First-principles data

We ran r2SCAN on CaNi2Cu [R3m] and found that its J_s is 0.099 T and its spin polarization at the Fermi level is -15 %.
We ran r2SCAN+rVV10 on Cs5ThSe4 [C2/m] and found that its J_s is 0.020 T and its spin polarization at the Fermi level is 27 %.
We ran r2SCAN+rVV10 on C13H13Cl2CuN3OS [P-1] and found that its J_s is 0.033 T.
We ran r2SCAN+U on RbSrPuCl6 [P-31c] and found that its J_s is 0.18 T.
Experimentally, Fe3Al (Fm-3m) has a saturation magnetisation of 1.1 T (293 K). When Fe3Al [Immm] is calculated with r2SCAN, the J_s is 1.78 T and the spin polarization at the Fermi level is -24 %.
When YCr3(BO3)4 [R32] is calculated with r2SCAN+U, the J_s is 0.54 T.
When Li3Pu3SnS8 [R-3m] is calculated with r2SCAN, the J_s is 0.52 T and the spin polarization at the Fermi level is 88 %.
We ran r2SCAN+rVV10 on Ba6Bi2NSe [P2_1/c] and found that its J_s is 0.027 T and its spin polarization at the Fermi level is 77 %.
When CrCo2Ni6 [Fmmm] is calculated with r2SCAN, the J_s is 0.47 T and the spin polarization at the Fermi level is -67 %.
We ran r2SCAN on VFeCoPt [Pmmm] and found that its J_s is 0.43 T and its spin polarization at the Fermi level is -87 %.
When Rb2CuMnS4 [Fddd] is calculated with r2SCAN+rVV10, the J_s is 0.11 T.
We ran r2SCAN on Mn2Pt9Ga [P4/mmm] and found that its J_s is 0.60 T and its spin polarization at the Fermi level is 20 %.